DFT results

Al2CuAsSe2 (I-4m2) by DFT-HSE06 -> computed E_g^dir 1.880 eV
GaSr3PO3 (P6_3/mmc) by DFT-HSE06 -> computed E_g^dir 1.586 eV
AcSr2NaTe2Se2 (P2/m) by DFT-r2SCAN -> electron effective mass m* 0.45 mₑ
Ti4SnGeAs2Te4 (I-42m) by HSE06+D3(BJ) -> volume per atom 19 Å^3/atom